DFT results

compound, space group, system, method, remark, result
Cd4TeSe2S, I-42m, -, DFT (r2SCAN), -, powder d 28.9 pm/V; largest d with pump and harmonic polarised alike 39.5 pm/V; Miller ratio 0.167 pm/V
monoclinic Sm3Ru2Ge4 (samarium ruthenium germanide), "C2/m, no. 12", -, DFT (r2SCAN), -, superconducting temperature at other mu star without 4f moments (0.10) 0.79 K; superconducting temperature at other mu star without 4f moments (0.16) 0.14 K
hexagonal IrAl3 intermetallic, "P6_3/mmc, no. 194", at 600 K, DFT (r2SCAN), -, median free path (heat carriers) 5.7 nm; median speed (heat carriers) 2.7 km/s; median lifetime (heat carriers) 2.2 ps
triclinic La4Zr3O12 (lanthanum zirconium oxide), "P-1, no. 2", at 300 K, DFT (r2SCAN), -, cubic forces at classical thermal displacements percent of harmonic 14; four phonon percent of heat carrying phonons scattering 5; tunnelling percent of conductivity 11
AsPO5, P212121, -, DFT (r2SCAN), -, strongest Raman line 521 cm-1; strongest Raman line percent of area 24; strongest Raman line efficiency 110 ×10⁻⁹ per cm per sr; total Raman efficiency 450 ×10⁻⁹ per cm per sr; mean electronic permittivity 3.08
Se2O2F2, C2, -, r2SCAN+rVV10 and r2SCAN, signs depend on the cell's orientation, piezoelectric stress coefficient (e34) 0.29 C/m²; piezoelectric stress coefficient (e36) -0.06 C/m²
hexagonal calcium monophosphide, "P-6m2, no. 187", -, DFT (r2SCAN), -, electron Frohlich coupling 0.750; electron polaron binding 28 meV; electron polaron mass 0.31 m_e; hole Frohlich coupling 0.810; hole polaron binding 29 meV; hole polaron mass 0.64 m_e
RbSrCl3, Pnma, -, r2SCAN+rVV10, -, vibrational free energy (50 K) 20 meV/atom; vibrational free energy (100 K) 12 meV/atom; vibrational free energy (200 K) -17 meV/atom; vibrational free energy (298 K) -57 meV/atom; vibrational free energy (600 K) -226 meV/atom; vibrational free energy (1000 K) -510 meV/atom